Computed values

crystal & symmetry & system & functional & cell volume per atom [Å3/atom] \\
\hline
AlGa3In2P2As4 & P1 & - & PBEsol & 23.4 \\
Rb4HClBr2 & P2/m & - & r2SCAN & 37.1 \\
K2RbH2F & I4/mmm & +1.5% biaxial strain parallel to (001) & MS1 & 23.7 \\
KSnBr3 & R3c & - & PET-OMat-S (machine-learned potential) & 39.4 \\